First-principles data

compound & space group & system & theory & largest on-site spin moment [Bohr magnetons] & experimental value \\
\hline
CdFe$_{2}$O$_{6}$Ti & R3 & - & r2SCAN & 4.040 & - \\
CaCoNbO$_{5}$ & C2/c & - & r2SCAN & 2.950 & - \\
AgCeSn & P6$_{3}$mc & - & r2SCAN & 0.958 & - \\
MgCo2Zn7O10 & P3m1 & - & PBE+U & 2.700 & - \\
Al1 Bi2 Fe1 O6 & R3 & - & SCAN & 4.106 & - \\
cubic perovskite F$_{3}$KNi & Pm$\bar{3}$m & +1.2% uniaxial strain parallel to [110] & mBJ & 1.853 & unstrained F3KNi (perovskite, Pm-3m): ordered moment = 2.2 μB (for Ni) \\
BaF$_{4}$Fe & Cmc2$_{1}$ & - & PBEsol & 3.342 & ordered moment = 4.1 μB (for Fe, 4.2 K) \\
HfCr2Ni9 & I4/mmm & - & PBE & 1.750 & - \\